HSE06 on r2SCAN geometries gives a Zn atom (bonded to 3 O; to 4 O without the defect; 2.22 Å from the defect) at an O vacancy (charge 0; the missing O was bonded to 2 In and 3 Zn; nearest metals Zn at 1.7 Å, In at 2.0 Å, Zn at 2.2 Å, Zn at 2.6 Å and In at 2.6 Å) in amorphous In-Zn oxide (In:Zn = 1:1) (remark: such values missed their lab check; a learned potential made the glass; the sign means little, as η is near 1) a zinc-67 quadrupolar coupling C_Q of -45.7 MHz.
r²SCAN predicts that a Zn atom (bonded to 4 O at 1.99 to 2.01 Å) in amorphous In-Zn oxide (In:Zn = 1:3) (defect-free, quenched sample 2) (remark: such values missed their lab check; a learned potential made the glass) has a zinc-67 quadrupolar coupling C_Q of -12.5 MHz and an asymmetry parameter η of the electric field gradient tensor of 0.45.